Crystal & System & Theory & Remark & Isotropic ¹⁷O hyperfine coupling [MHz] & Principal ¹⁷O hyperfine value (smallest in size) [MHz] & Principal ¹⁷O hyperfine value (middle in size) [MHz] & Principal ¹⁷O hyperfine value (largest in size) [MHz] \\
\hline
amorphous InGaZnO$_4$ cooled from the melt at 270 K/ps & O atom (neighbours Ga at 1.83 Å (which has 3 O), In at 2.17 Å (6 O), In at 2.21 Å (5 O), In at 2.21 Å (6 O); 2.88 Å from the defect) at an O vacancy (charge +1; the missing O was bonded to 1 In, 1 Ga and 1 Zn; nearest metals Zn at 1.7 Å, Ga at 2.1 Å, In at 2.5 Å, Ga at 3.2 Å and Ga at 3.5 Å) & HSE06 on r²SCAN geometries & not checked against measurements; a learned potential made the glass; this form is never the stable one in HSE06 & -50.9 & -38.5 & -38.6 & -75.5 \\